A Ga atom (bonded to 5 O; 3.55 Å from the defect) at an O vacancy holding two H (charge +2; as one H on metal and a hydroxyl; the missing O was bonded to 1 In, 1 Ga and 2 Zn; nearest metals Ga at 1.8 Å, In at 2.1 Å, Zn at 2.4 Å, Zn at 2.5 Å and In at 3.5 Å) in amorphous InGaZnO₄ quenched at 270 K/ps was studied in HSE06 on r2SCAN geometries (remark: such values missed their lab check; a learned potential made the glass), where its quadrupole coupling C_Q of ⁷¹Ga equals 11.0 MHz.